{"formula": "SrOsO4", "sg": "Pc", "xc": "r²SCAN", "enthalpy of formation [eV per atom]": -1.8}
{"formula": "NaAgAl2S4", "sg": "Pc", "xc": "r²SCAN", "enthalpy of formation [eV per atom]": -1.2}
{"formula": "LuBiSe3", "sg": "P2_1/m", "xc": "vdW-DF3-opt2", "enthalpy of formation [eV per atom]": -1.1}
{"formula": "RbZnSb", "sg": "P63/mmc", "xc": "HSEsol", "enthalpy of formation [eV per atom]": -0.5}